{"formula": "Cd2SnGeP4", "sg": "I-4", "xc": "r2SCAN", "lattice parameter a [Å]": 5.845, "c-axis lattice parameter [Å]": 11.23, "D_calc [g cm⁻³]": 4.676, "⟨dNN⟩ [Å]": 2.420, "smallest interatomic separation [Å]": 2.338}
{"formula": "Y4ZnC2Bi", "sg": "P-6m2, hexagonal", "xc": "MACE-MPA-0 (machine-learned potential)", "E_form [eV per atom]": -0.46}
{"formula": "CuHf2Bi3", "sg": "P-4m2, tetragonal", "case": "arsenic substituting for bismuth (8-fold site), 1 in every 12 substituted", "xc": "HSE06", "energy of substitution [eV]": -0.78}
{"formula": "(101)-oriented AuGaSe2 surface", "sg": "I-42m, tetragonal", "case": "15.4 Å slab", "xc": "r²SCAN-L", "remark": "doubtful: it includes the strain energy of another functional's geometry", "E_surf [J/m^2]": 0.25}
{"formula": "(100)-oriented Mg6AgAl surface", "sg": "I4/mmm, tetragonal", "case": "4.5 Å slab", "xc": "r2SCAN", "remark": "doubtful", "WF [eV]": 3.75}
{"formula": "(100)-oriented BaZnGe3 surface", "sg": "I4mm, tetragonal", "case": "9.4 Å slab", "xc": "r2SCAN", "WF [eV]": 3.59}
{"formula": "ScRhNiZn", "sg": "F-43m, cubic", "case": "neutral antisite scandium on the zinc sublattice, 32-atom supercell, referenced to the pure elements", "xc": "r2SCAN", "formation energy [eV]": -0.20}
{"formula": "Hg2Zn3Se3Te2", "sg": "Cm, monoclinic", "xc": "PET-OMat-S (machine-learned potential)", "atomic volume [Å3/atom]": 28.6}
{"formula": "Mn2FeCo", "sg": "Pmm2", "case": "Re substituting for Mn (next to 2 Co, 4 Fe and 6 Mn), 1 in 16", "xc": "PBEsol", "near-Fermi-level density of states (DOS, window half-width ≈ 0.4 eV) [states/eV per atom]": 1.194}
{"formula": "CdSn4Se5", "case": "(001) thin film, thickness ≈ 15 Å, indexed as {100} in the underlying cubic cell, Te substituted for the outermost Se", "xc": "LDA", "near-Fermi-level density of states (DOS, window half-width ≈ 0.2 eV) [states/eV per atom]": 0.304}
{"formula": "Cs2PdS2", "sg": "Immm", "case": "(010) surface, 7.4 Å film", "xc": "HSE06", "CBM depth below vacuum [eV]": 1.88}
{"formula": "In3NPSb", "sg": "Cm, monoclinic", "case": "neutral antimony-site vacancy (site 1 of 2), 36-atom supercell, referenced to the pure elements", "xc": "HSE06", "remark": "doubtful: it includes the strain energy of another functional's geometry", "formation energy [eV]": 0.67}